Relaxed structures from a DFT study of Nb on Zr's site next to a vacancy of O in ZrO2 (P21/c); on the O site with 4 Zr at a mean 2.21 Å

They can include metastable forms, forms that only their symmetry keeps from distorting, and reference structures, such as a clean host or a free molecule. Many lattices were held, and may come from another functional. Learned potentials proposed many of the starting structures, and made any amorphous part.

A supercell with the defect (1 Nb, 95 O and 47 Zr atoms, net moment 1 μB), relaxed in HSE06:
143
Lattice="-4.2917 -10.4497 -5.2508 4.2917 -10.4497 5.2508 -11.1685 5.2249 5.2802" pbc="T T T"
Zr -3.383 -10.227 -3.741
O -4.946 -9.108 -2.75
O -4.487 -11.793 -2.528
O -4.496 -6.567 -2.488
O -2.618 -14.781 -1.833
O -7.764 -9.546 -1.828
O -2.617 -9.546 -1.844
O -2.612 -4.319 -1.835
Zr -6.059 -10.672 -1.526
Zr -6.062 -5.447 -1.511
Zr -3.811 -13.286 -1.102
Zr -8.966 -8.061 -1.086
Zr -3.818 -8.064 -1.095
O -2.102 -17.386 -0.783
O -7.255 -12.158 -0.778
O -2.1 -12.162 -0.791
O -12.431 -6.934 -0.769
O -7.262 -6.934 -0.77
O -2.108 -6.933 -0.785
O -0.224 -19.67 -0.133
O -5.376 -14.401 -0.119
O -0.229 -14.411 -0.127
O -10.533 -9.178 -0.106
O -5.38 -9.18 -0.117
O -0.224 -9.177 -0.124
O -10.534 -3.957 -0.107
O -5.372 -3.955 -0.115
O -0.237 -3.965 -0.122
O -4.919 -11.717 0.122
O -10.088 -6.497 0.142
O -4.931 -6.497 0.151
O -3.045 -13.961 0.79
O -8.203 -8.738 0.806
O -3.045 -8.741 0.789
O -13.355 -3.509 0.814
O -8.198 -3.519 0.797
O -3.045 -3.507 0.799
Zr -1.341 -18.072 1.101
Zr -6.483 -12.833 1.111
Zr -1.335 -12.837 1.104
Zr -11.652 -7.616 1.121
Zr -6.497 -7.613 1.124
Zr -1.338 -7.618 1.108
Zr -11.647 -2.383 1.117
Zr -6.492 -2.394 1.112
Zr -1.344 -2.386 1.09
Zr -4.241 -15.452 1.53
Zr 0.899 -15.453 1.527
Zr -9.399 -10.228 1.546
Zr -4.245 -10.224 1.534
Zr 0.921 -10.215 1.542
Zr -9.401 -5 1.542
Zr -4.247 -5 1.543
Zr 0.902 -5.01 1.532
Zr -4.246 0.221 1.532
O -2.535 -16.581 1.846
O -2.537 -11.35 1.845
O -2.541 -6.13 1.85
O -2.54 -0.904 1.849
O -7.688 -11.345 1.853
O -12.844 -6.12 1.857
O -7.694 -6.125 1.861
O -7.689 -0.906 1.854
O -5.81 -14.334 2.509
O -0.656 -14.33 2.506
O -10.966 -9.109 2.522
O -5.809 -9.105 2.517
O -0.657 -9.115 2.498
O -10.962 -3.873 2.523
O -5.809 -3.88 2.514
O -0.657 -3.883 2.505
O -5.805 1.343 2.514
O -5.363 -17.016 2.763
O -10.515 -11.809 2.774
O -5.357 -11.792 2.76
O -0.198 -11.792 2.754
O -10.518 -6.566 2.774
O -5.37 -6.563 2.801
O -0.205 -6.576 2.754
O -10.517 -1.324 2.776
O -5.355 -1.341 2.763
O -8.619 -14.761 3.428
O -3.476 -14.775 3.422
O -8.635 -9.548 3.442
O -3.476 -9.542 3.422
O 1.691 -9.546 3.389
O -8.63 -4.316 3.425
O -3.476 -4.322 3.428
O -8.625 0.891 3.442
Zr -6.927 -15.904 3.745
Zr -6.928 -10.676 3.748
Zr -1.77 -10.674 3.735
Zr -1.766 -5.452 3.738
Zr -6.925 -0.221 3.746
Zr -12.075 -10.677 3.754
Zr -12.077 -5.442 3.755
Zr -6.939 -5.447 3.761
Zr -12.088 -0.229 3.761
Zr 0.504 -8.088 4.145
Zr -9.844 -13.307 4.176
Zr -4.677 -13.287 4.162
Zr 0.487 -13.274 4.158
Zr -9.834 -8.055 4.177
Zr -4.679 -8.069 4.18
Zr -9.83 -2.83 4.172
Zr -4.673 -2.828 4.157
Zr -9.852 2.385 4.192
O -8.128 -12.163 4.485
O -2.97 -12.162 4.472
O 2.186 -12.14 4.472
O -8.136 -6.919 4.494
O -2.98 -6.926 4.488
O -8.12 -1.714 4.486
O -1.084 -9.182 5.131
O -6.234 -3.951 5.14
O -6.24 -9.19 5.15
O -10.932 3.956 5.328
O -10.943 -11.731 5.408
O -5.787 -11.724 5.395
O -0.64 -11.721 5.385
O -10.935 -6.492 5.412
O -0.64 -6.49 5.387
O -10.944 -1.275 5.407
O -5.789 -1.269 5.397
O -5.804 -6.505 5.488
O 1.247 -8.743 6.041
O -9.054 -3.522 6.048
O -3.894 -8.752 6.05
O -9.088 -8.72 6.082
O -3.906 -3.497 6.053
O -9.08 1.72 6.076
Zr -7.372 -7.618 6.406
Zr -2.196 -7.611 6.365
Zr -7.355 -2.395 6.376
Zr -5.094 -10.225 6.801
Zr -5.101 -4.97 6.794
O -8.545 -11.332 7.112
O -3.43 -6.15 7.127
O -8.554 -0.904 7.114
O -8.478 -6.087 7.15
O -6.622 -9.035 7.79
O -6.684 -3.911 7.773
Nb -7.732 -5.507 8.977
